First-principles data

crystal  case  theory  remark  energy relative to the preferred form with site symmetry m [eV]  mean NN distance dNN of N [Å]  displacement of the N atom from its ideal lattice site [Å]
P-4m2 phase of Si3Ge with nitrogen substituted for 2.08% of its silicon atoms (7.5×10²⁰ dopants per cm³)  ordered alloy, periodic array of neutral dopants, site beside 4 Si, at the undoped r2SCAN lattice, lowest competing form, site symmetry -42m  r²SCAN  not checked against measurements  0.32  2.040  0.00